DFT results

When monoclinic ordered ScAl0.75Ga0.25 [Cm] is calculated with DFT-r2SCAN, the mean nearest-neighbour (NN) distance of gallium for a coordination number of 9 is 2.868 Å and the mean nearest-neighbour (NN) distance of aluminum for a coordination number of 9 is 2.881 Å.